OsO$_2$Cl$_2$ (I4/mmm), atomically thin sheet, N = 2 layers; r2SCAN+D3(BJ)-ATM (remark: doubtful); energy of cleavage: 0.26 J m-2